Crystal  Case  Method  Remark  Result
polar orthorhombic (Pca21) Hf0.5Zr0.5O2 with Mn on 3.12% of the cation sites and compensating vacancies on 1.56% of the O sites  stress-free, one quasi-random Zr16Hf15MnO63 cell, uniform polarization reversal with the polar and spacer layers swapping roles  r²SCAN+rVV10  not checked against measurements; another path to the same state is lower  switching barrier 105.1 meV per formula unit
polar orthorhombic (Pca21) HfO2 with Y on 3.12% of the cation sites and Nb on 3.12% of the cation sites  no applied stress, one quasirandom Hf30YNbO64 supercell, single-domain homogeneous reversal by way of the T phase (P4_2/nmc)  DFT (PBEsol)  not checked against measurements  switching barrier 70.2 meV per formula unit; energy of the reversed state relative to the start, with the dopants left in place -1.5 meV per formula unit; spontaneous polarization (half the charge switched along c) 54.2 μC/cm²
polar orthorhombic (Pca21) Hf0.5Zr0.5O2 with Pb on 6.25% of the cation sites and compensating vacancies on 3.12% of the O sites  stress-free, one quasi-random Hf15Zr15Pb2O62 cell, lowest unconstrained path found for polarization reversal in 32 formula units  HSE06 on r²SCAN+rVV10 geometries  not checked against measurements  switching barrier 41.2 meV per formula unit
polar orthorhombic (Pca21) Hf0.5Zr0.5O2 with Sc on 6.25% of the cation sites and compensating vacancies on 1.56% of the O sites  (111) film at +1% biaxial strain, one quasi-random Hf15Zr15Sc2O63 cell, uniform polarization reversal with the polar and spacer layers swapping roles  r2SCAN meta-GGA  not checked against measurements  switching barrier 44.7 meV per formula unit; energy of the reversed state relative to the start, with the dopants left in place 8.1 meV per formula unit; spontaneous polarization (half the charge switched along c) 45.7 μC/cm²
Ti-substituted Pca2₁ HfO2, 6.25% of cation sites  biaxially strained (+1%) (111) film, single Hf30Ti2O64 SQS, coherent polarization reversal through the tetragonal structure  r²SCAN+rVV10  not checked against measurements; the tetragonal structure is distorted  switching barrier 75.8 meV per formula unit; energy of the reversed state relative to the start, with the dopants left in place 3.9 meV per formula unit; spontaneous polarization (half the charge switched along c) 50.9 μC/cm²; spontaneous polarization (normal to the film) 29.4 μC/cm²
25% Zr-substituted polar orthorhombic HfO2 (Pca21) with layer-by-layer dopant filling of adjacent cation planes normal to b  Hf24Zr8O64 cell, zero applied stress, homogeneous P reversal with polar → spacer and spacer → polar layer transformation  r²SCAN+rVV10  not checked against measurements; another path to the same state is lower  switching barrier 95.4 meV per formula unit
wurtzite Al0.67Sc0.33N carrying Ti on the cation sublattice at 4.17% site occupancy and C on the anion sublattice at 4.17% site occupancy  zero pressure, single Al30Sc16Ti2C2N46 SQS realization, lowest switching path found with all atoms free to move independently, 48 f.u.  DFT (PBEsol)  not checked against measurements  switching barrier 36.4 meV per formula unit
polar orthorhombic (Pca21) HfO2 with La on 12.5% of the cation sites, Ce on 6.25% of the cation sites and compensating vacancies on 3.12% of the O sites  stress-free, one quasi-random Hf26La4Ce2O62 cell, uniform polarization reversal with the polar and spacer layers swapping roles  r²SCAN+rVV10  not checked against measurements; the polar phase is strongly distorted  switching barrier 36.6 meV per formula unit; energy of the reversed state relative to the start, with the dopants left in place 10.9 meV per formula unit; spontaneous polarization (half the charge switched along c) 30.4 μC/cm²